{"formula": "Pca2₁ ZrO₂ with 6.25% Ho on cation sites, compensated by vacancies on 1.56% of O sites", "case": "zero stress, one Zr₃₀Ho₂O₆₃ SQS supercell, best unconstrained minimum-energy path found for switching 32 f.u.", "xc": "HSE06 on r²SCAN+rVV10 geometries", "remark": "4f levels left out", "calculated band gap (at the transition state) [eV]": 5.2}
{"formula": "Pca2₁ HfO₂ with 6.25% In on cation sites, compensated by vacancies on 1.56% of O sites", "case": "-2% biaxially strained (111) film, disorder represented by a single Hf₃₀In₂O₆₃ SQS, concerted polarization flip via Pbcm as the oxygens pass between cations from one side of their plane to the other", "xc": "HSE06 on r²SCAN+rVV10 geometries", "calculated band gap (at the transition state) [eV]": 5.0}
{"formula": "polar Pca2₁ HfO₂ with cation-site V and anion-site N fractions of 12.5% and 6.25% respectively", "case": "relaxed lattice parameters and positions (zero stress), one Hf₂₈V₄O₆₀N₄ SQS, no configurational averaging", "xc": "DFT-HSE06", "remark": "not checked against measurements", "calculated band gap (counting any defect levels) [eV]": 3.9}
{"formula": "rock-salt AlN co-doped with 8.33 at.% Zn and 8.33 at.% Sn (cation basis)", "case": "relaxed lattice parameters and positions (zero stress), one Al₄₀Zn₄Sn₄N₄₈ SQS, no configurational averaging", "xc": "DFT (LDA)", "remark": "the same calculation in HSE06 missed its lab check", "calculated band gap (counting any defect levels) [eV]": 3.0}
{"formula": "antipolar orthorhombic (Pbca) ZrO2 with Ge on 6.25% of the cation sites and Ti on 6.25% of the cation sites", "case": "stress-free, one quasi-random Zr28Ge2Ti2O64 cell", "xc": "HSE06 on r²SCAN+rVV10 geometries", "remark": "not checked against measurements", "calculated band gap (counting any defect levels) [eV]": 4.5}
{"formula": "parallel bilayer of GaSe-type AlS in AbbA BccB stacking", "case": "site letters run upward through the stack, cations lowercase and anions uppercase", "xc": "HSE06 on r²SCAN+rVV10 geometries", "remark": "not checked against measurements", "calculated band gap [eV]": 2.6}
{"formula": "rock salt Al0.75Sc0.25N with C on 2.08% of the anion sites and O on 2.08% of the anion sites", "case": "relaxed lattice parameters and positions (zero stress), one Al₃₆Sc₁₂CN₄₆O SQS, no configurational averaging", "xc": "DFT-PBEsol", "remark": "the same calculation in HSE06 missed its lab check", "calculated band gap (counting any defect levels) [eV]": 1.6}
{"formula": "12.5 cat% Y-doped t-HfO₂ (P42/nmc) with charge-compensating vacancies on 3.12% of the oxygen sites and dopants filling, one after another, neighboring cation layers normal to the polar-phase b axis", "case": "unstrained Hf₂₈Y₄O₆₂ supercell", "xc": "DFT-HSE06", "remark": "not checked against measurements; the tetragonal cell is distorted, and is tetragonal only on average", "calculated band gap (counting any defect levels) [eV]": 6.0}
{"formula": "anatase polymorph of TiO₂ with 1 In and 1 Sb incorporated substitutionally at Ti sites for every 16 formula units", "case": "most stable of the configurations tested, unstressed, P1 space group", "xc": "DD-PBE0 on r²SCAN+rVV10 geometries", "remark": "not checked against measurements", "calculated band gap [eV]": 3.7}
{"formula": "Sr-substituted polar orthorhombic Hf₀.₅Zr₀.₅O₂ with Sr on 3.12% of cation sites, having compensating vacancies on 1.56% and uncompensated vacancies on 1.56% of its O sites", "case": "relaxed lattice parameters and positions (zero stress), one Zr₁₆Hf₁₅SrO₆₂ SQS, no configurational averaging", "xc": "DFT (LDA)", "remark": "not checked against measurements", "calculated band gap (counting any defect levels) [eV]": 1.3}
{"formula": "ZrSSe/PtSe₂ heterobilayer (top/bottom) in AbC/AcB stacking, upper layer S-Zr-Se bottom to top", "case": "atomic planes listed from the bottom, A/B/C for anions, layers strained to share one in-plane unit cell", "xc": "DFT (LDA)", "remark": "not checked against measurements", "calculated band gap [eV]": 0.3}
{"formula": "polar o-ZrO₂ co-doped on the cation sublattice with La (12.5%) and Mo (6.25%)", "case": "relaxed lattice parameters and positions (zero stress), one Zr₂₆La₄Mo₂O₆₄ SQS, no configurational averaging", "xc": "DFT-r2SCAN", "remark": "not checked against measurements", "calculated band gap (counting any defect levels) [eV]": 2.3}
{"formula": "polar orthorhombic (Pca21) ZrO2 with Zn on 6.25% of the cation sites and Mo on 6.25% of the cation sites", "case": "stress-free, one quasi-random Zr28Zn2Mo2O64 cell, lowest unconstrained path found for polarization reversal in 32 formula units", "xc": "HSE06 on r²SCAN+rVV10 geometries", "remark": "the saddle is unconfirmed", "calculated band gap (at the transition state) [eV]": 3.5}
{"formula": "antipolar Pbca phase of HfO₂ with Nd substituted on 6.25% of the cation sites and 1.56% of the O sites vacant for charge compensation", "case": "-2% biaxial strain relative to the polar phase's (001) plane, lowest-energy orientation for this phase, one Hf₃₀Nd₂O₆₃ SQS cell", "xc": "HSE06 on r²SCAN+rVV10 geometries", "remark": "not checked against measurements; 4f levels left out", "calculated band gap (counting any defect levels) [eV]": 5.1}
{"formula": "wurtzite GaN with Mg on 12.5% of the cation sites and W on 4.17% of the cation sites", "case": "stress-free, one quasi-random Ga40Mg6W2N48 cell", "xc": "r²SCAN+rVV10", "remark": "the same calculation in HSE06 missed its lab check", "calculated band gap (counting any defect levels) [eV]": 1.6}
{"formula": "monoclinic (P21/c) ZrO2 with uncompensated vacancies on 3.12% of the O sites", "case": "clamped to the polar phase's (111) plane at 0% biaxial strain, in its own lowest orientation, Zr32O62 cell", "xc": "HSE06 on r²SCAN+rVV10 geometries", "remark": "not checked against measurements; the monoclinic phase is strongly distorted", "calculated band gap (counting any defect levels) [eV]": 1.8}
{"formula": "AlInSe₂Te monolayer of the α-In₂Se₃ structure type, stacked Se-Al-Te-In-Se upward from the bottom", "case": "geometry optimized from a polar guess, CN 4 metal at the bottom and CN 6 metal at the top", "xc": "HSE06 on r²SCAN+rVV10 geometries", "remark": "not checked against measurements; another form is lower than the polar one", "calculated band gap [eV]": 0.6}
{"formula": "layered hexagonal (held flat) GaN with Ca on 12.5% of the cation sites and Ge on 12.5% of the cation sites", "case": "stress-free, one quasi-random Ga36Ca6Ge6N48 cell", "xc": "HSE06 on r²SCAN+rVV10 geometries", "remark": "this method missed its lab check", "calculated band gap (counting any defect levels) [eV]": 2.2}